Computed values

| compound | space group | system | method | remark | result |
|---|---|---|---|---|---|
| V₂CoNi₂Si₄ | P3m1, #156 | Ni-site Zn (next to 2 Si and 6 V), 1 out of 8 | PBEsol | - | DOS within ~0.4 eV of E_F 0.674 states/eV per atom; total spin magnetic moment of the cell 0.000 μB; maximum local spin moment 0.000 μB |
| NpRh₃ | R3̄m, #166 | - | SOGGA | doubtful: the cell isn't fully relaxed | DOS within ~0.4 eV of E_F 2.721 states/eV per atom; maximum local spin moment 0.000 μB |
| Hf3MoC4 | P-1 | B substituting for C (next to 5 Hf and 1 Mo), 1 in 16 | HSE06 | - | DOS within ~0.4 eV of E_F 0.245 states/eV per atom |
| Ca₂Au₃Sn₂ | C2/m, #12 | neutral Sn monovacancy (11-fold site), calculated in a cell of 42 atoms | N12 | - | DOS within ~0.4 eV of E_F 0.371 states/eV per atom |
| CoPt₄Ni₃Si₄ | Pm, #6 | neutral Si monovacancy (next to 2 Co, 4 Ni and 3 Pt), calculated in a cell of 24 atoms | optB88-vdW | - | DOS within ~0.4 eV of E_F 0.609 states/eV per atom |
| Cu5Al11 | P4mm | Cd substituting for Al (site 7 of 7), 9.09% Cd | r2SCAN+rVV10 | - | DOS within ~0.4 eV of E_F 0.330 states/eV per atom |
| TiSn₂TaSe₅S₃ | Pm, #6 | - | r2SCAN+D3(BJ) | - | DOS within ~0.4 eV of E_F 0.214 states/eV per atom; energy relative to the composition-weighted average of TiSn₂TaS₈ and TiSn₂TaSe₈ in their P2/m forms -3.418 meV atom⁻¹ |
| La4PtSeTe2 | Imma | - | r2SCAN+SOC | - | DOS within ~0.4 eV of E_F 0.689 states/eV per atom |